DFT results

| compound | symmetry | system | functional | result |
|---|---|---|---|---|
| Ge₂ZrTiO₆ | #107 | P = 10 GPa | PBEsol | volume 11.9 Å³ per atom |
| RuNiSi4 | R-3m | at 6 GPa | PBEsol | change in volume -3.319 % |